Simulation summary

| Compound | Symmetry | Theory | Remark | Mean electron mass [m_e] |
|---|---|---|---|---|
| rhombohedral BiAg2LiCl6 | R3 | r2SCAN | - | 0.90 |
| cubic Ba2AlTaO6 (barium aluminum tantalate) | Fm-3m | TASK | - | 0.96 |
| Rb2CsTcO4 | I-4 | r2SCAN+D3(BJ) | - | 1.61 |
| MgGeS3 | R-3 | r2SCAN | - | 0.53 |
| tetragonal AlSb2O4Br | P4/mmm | LDA | - | 0.24 |
| RbKBaSrBr6 | R3 | MS-PBEl | - | 0.42 |
| orthorhombic TaScN2O | Pmc2_1 | r2SCAN | - | 0.76 |
| Cs3Au2Br | P4/mmm | PBEsol | doubtful | 0.36 |
| RbIBr2 | R-3m | LDA | - | 0.87 |
| trigonal Zn4Be4S7Se | P3m1 | r2SCAN | - | 0.41 |
| rhombohedral HfZnO3 | R-3 | r2SCAN+rVV10 | - | 0.40 |
| Ba2CdWO6 | I4/m | LDA | - | 1.91 |
| triclinic Zn4CdBeS2TeSe3 | P1 | r2SCAN+D3(BJ) | - | 0.17 |
| CsAlBiH | P3m1 | r2SCAN+D3(BJ)-ATM | - | 0.08 |
| rhombohedral BaSb2B2O7 | R32 | AM05 | - | 0.64 |
| CaZn2O3 | P63mc | r2SCAN+D4 | - | 0.27 |
| Cs4Zn4As3P | Imm2 | PBEsol | doubtful | 0.34 |
| rhombohedral Zn4CdS5 | R3m | LDA | - | 0.14 |
| SnPbMg2SeTe3 | Pm | r2SCAN+rVV10 | doubtful | 0.25 |
| CuAgV2O6 | R3 | MGGAC | doubtful | 2.10 |
| tetragonal SrIn2S4 (strontium thioindate) | I422 | r2SCAN | - | 0.30 |
| hexagonal CdBaOSe | P6_3mc | r2SCAN | - | 0.22 |
| monoclinic AlKS2 | C2/c | LDA | - | 0.32 |
| monoclinic KPS | P2_1/m | PBEsol | doubtful: the gap is so narrow that the bands may be inverted | 0.35 |
| rhombohedral ZnPb2Cd2Se5 | R3m | PBEsol | - | 0.52 |
| triclinic BiInRb2IBr5 | P1 | PBEsol | - | 0.28 |
| monoclinic ZrHfY2N2O4 | C2 | PBEsol | - | 0.65 |
| Ca2BiBr | R-3m | r2SCAN | - | 0.24 |
| tetragonal SrNa2SiO4 | I-42m | OFR2 | - | 0.42 |
| trigonal Mg6TeS5 | P31m | r2SCAN | - | 0.27 |
| orthorhombic Zn2Cd2STe3 | Amm2 | PBEsol | doubtful: the gap is so narrow that the bands may be inverted | 0.07 |
| rhombohedral HgNiF6 | R-3 | r2SCAN+rVV10 | - | 3.22 |